First-principles data

Calculations on BaPdPtSn2 (I-4m2) with r2SCAN yield a density of states at the Fermi level with spin-orbit coupling of 0.58 per eV per atom.